Calculated properties

At the r²SCAN+rVV10 level, the TiN/Al0.67Sc0.33N/TiN stack in short circuit ((0001)-oriented wurtzite film, Ti-terminated (111) electrodes) (8 cation planes thick, ordered alloy with zigzag chains of the rarer cation, rock-salt TiN strained to fit the film, single domain, with Mg in place of all the outermost cations at its top interface, polarized away from the top interface, at the interface that the polarization points away from) (remark: not checked against measurements; the electrode is strained by up to 5.6%) shows an interfacial N–Ti contact density (N in the film, Ti in the electrode) of 25.3 per nm², a shortest contact distance between film N and electrode Ti atoms of 1.87 angstrom, an average N(film)–Ti(electrode) contact distance of 2.10 angstrom, an interfacial Mg–Ti contact density (Mg in the film, Ti in the electrode) of 36.2 per nm², a shortest contact distance between film Mg and electrode Ti atoms of 2.71 angstrom and an average Mg(film)–Ti(electrode) contact distance of 3.19 angstrom.